Calculations on a surface N atom (bonded to 2 Si, and to Al of the adsorbate; 1.5 Å below the adsorbate-free surface's top heavy atom) beside the adsorbed product of the step N-H* + AlMe2Cl → N-AlMeCl* + CH4 on β-Si3N4(0001) with 6.0 NH2 and 6.0 NH per nm² (coverage 0.67 per nm²) with r²SCAN+rVV10 (remark: the product may have lower forms) yield a bond length N-Si of 1.70 Å and a bond length N-Al (to the adsorbate) of 1.86 Å. With RPBE at r²SCAN's lattice, we obtain for the Ga–N complex (Ga_{Si}–N_{O}) in alpha-quartz SiO₂ in P3₂21 (defect charge -1, C1 point symmetry) a bond length N-Si (at the defect) of 1.701 Å.